First-principles data

Compound; Case; Method; Remark; Result
a 6-atom Ti cluster on monolayer WS2; unreacted with the surface; r²SCAN+rVV10; "this method missed its lab check; rests on an intact structure that is metastable against reacting with the surface"; energy of the heaped or upright form less the flat-lying form -0.32 eV
SiO2 on 4H-SiC(0001) and (000-1); "Si vacancy with added 4 H (charge 0; 3.2 Å into the 4H-SiC from the interface at the Si face (0001) of 4H-SiC; nearest its centre are H at 1.0 Å, H at 1.0 Å and H at 1.0 Å) in a stack"; PBEsol on HSE06 geometries; "atoms' shifts narrowly missed their lab check; one small model of the interface"; "initial-state C 1s binding-energy shift caused by the defect (one atom 2.0 Å from the defect's centre) -0.22 eV; initial-state C 1s binding-energy shift caused by the defect (mean over 2 atoms 2.1 Å from the defect's centre) -0.25 eV; initial-state C 1s binding-energy shift caused by the defect (one atom 2.2 Å from the defect's centre) -0.21 eV; initial-state Si 2p binding-energy shift caused by the defect (mean over 5 atoms 3.1 Å from the defect's centre, the lower in value of 2 sorts there) -0.09 eV; initial-state Si 2p binding-energy shift caused by the defect (mean over 2 atoms 3.1 Å from the defect's centre, the higher in value of 2 sorts there) -0.04 eV; initial-state Si 2p binding-energy shift caused by the defect (mean over 3 atoms 3.2 Å from the defect's centre, the lower in value of 2 sorts there) -0.09 eV"